Computed values

We ran RPBE//rev-vdW-DF2 on SiBr4_ad → SiBr3_ad + Br_ad on TiSi2(021) (C49 phase, Si termination, axes b > c > a) (remark: not checked against measurements) and found that its reaction energy (each species adsorbed separately) is -0.78 eV.
When the elementary step Mo(cyclo[C(CHCH3)CHCHCHCHCH])(ads) → Mo(ads) + cyclo[C(CHCH3)CHCHCHCHCH](ads) on the Mo(110) surface is calculated with rev-vdW-DF2 (remark: this method puts whole depositions too far uphill), the reaction energy (each species adsorbed separately) is -0.16 eV.